## pristine TiN(100), surface Ti atom (bonded to 5 N, and to C of the adsorbate; 0.1 Å below the adsorbate-free surface's top heavy atom) beside intact adsorbed CH2, areal coverage of 0.86 per square nanometer
RPBE ΔSCF on r²SCAN+rVV10 geometries results
remark: its lab check passed, but had no case like this; its calibration, in a metal, may not carry over
core-level Ti 2p3/2 binding energy (from the Fermi level, calibrated to one measured line): 454.87 eV